crystal & symmetry & method & ΔEf [eV per atom] \\
\hline
NbPt & P2/m & DFT-PBEsol & -0.7 \\